DFT results

Crystal; Symmetry; System; Functional; Remark; Result
triclinic CaZnFe(AsO4)2(O2); P-1; (001) facet, outermost layer half a layer of CaO2, subsurface As, from the bulk band edges; HSE06 hybrid DFT; -; electron affinity 5.02 eV
chalcopyrite MgSnP2; -; tin-site vacancy, in the growth that favours it most; r²SCAN with HSE06 band edges; further charges may be stable; formation energy with Fermi level at valence band top (charge -4) 11.14 eV
rhombohedral CaMn(BO3)2; R-3; (01-12) facet, outermost layer half a layer of O, subsurface B, O, half a layer of O and CaMn; r²SCAN+U; -; moment within spheres of topmost atoms (Mn) 2.71 μB
alpha-calcium borohydride; Fddd; (001) facet, outermost layer 2 H, subsurface BH2; r2SCAN meta-GGA; -; "filled surface states above valence top 0.26 eV; tensile surface stress averaged over directions 0.8 N/m"